r2SCAN gives an O atom (bonded to 1 Ga and 3 Zn at 1.88 to 2.03 Å) in InGaZnO$_4$ quenched into the amorphous state at 270 K ps⁻¹ (non-defective cell, melt-quench realization 6) (remark: such values missed their lab check; a learned potential made the glass) a nuclear quadrupole coupling constant C_Q of ¹⁷O of 2.18 MHz and an electric field gradient asymmetry parameter of 0.33.